(100)-oriented Ga3Al2P5 surface (space group Imm2), film thickness 3.9 Å by HSE → calculated E_g^dir 2.837 eV
(100)-oriented lanthanum diselenide surface (space group Immm), film thickness 4.3 Å by GGA-PBEsol → calculated E_g^dir 1.459 eV
CdCl2-type nickel(IV) oxide by rVV10 → calculated E_g^dir 1.021 eV
(100)-oriented SrTcO3 surface (space group C2/m), film thickness 12.2 Å by r2SCAN+D3(BJ)-ATM → calculated E_g^dir 0.651 eV
(100)-oriented Sn2HgS3 surface (space group I4/mmm), film thickness 7.9 Å by HSE03+SOC → calculated E_g^dir 1.743 eV
(10-10)-oriented strontium nickelate surface (space group P63mc), film thickness 13.9 Å by HSE → calculated E_g^dir 3.339 eV
HfZr3S8 (space group R-3m), two-dimensional crystal, 3-layer stack by HSE12 → calculated E_g^dir 2.104 eV
(001)-oriented Pb2CdTe3 surface (space group Immm), film thickness 19.9 Å by HSE → calculated E_g^dir 0.729 eV
RbAgF2 (space group R-3m) by HSEsol+SOC → calculated E_g^dir 5.241 eV, reciprocal of the direction-averaged inverse hole effective mass 4.136 m_e
RbBaBr3 (space group Pmmn) by HSE → calculated E_g^dir 5.285 eV
(010)-oriented Ga2PAs surface (space group P21/m), film thickness 9.8 Å by HSE12 → calculated E_g^dir 1.761 eV [lab value: GaP0.5As0.5 (alloy, F-43m): smallest direct gap 2.04 eV (polycrystal, 1e+17 carriers per cm³, 300 K, electroreflectance)]
NbSe2Br2 (space group C2/m) by HISS+SOC → calculated E_g^dir 2.264 eV, reciprocal of the direction-averaged inverse hole effective mass 1.613 m_e
SnPtS2Te2 (space group Imm2), (010) surface, 7.8 Å film by HSE → calculated E_g^dir 0.880 eV
Sb2SSeI2 (space group Pm), sheet, 2 layers by HSE06+D3(BJ) → calculated E_g^dir 1.992 eV, reciprocal of the direction-averaged inverse hole effective mass 1.053 m_e
AlGeTe3 (space group P-31m) by HSE06+D3 → calculated E_g^dir 1.832 eV, reciprocal of the direction-averaged inverse hole effective mass 0.321 m_e
(100)-oriented RbICl surface (space group P-1), film thickness 18.3 Å by r2SCAN+D3(BJ)-ATM → calculated E_g^dir 2.172 eV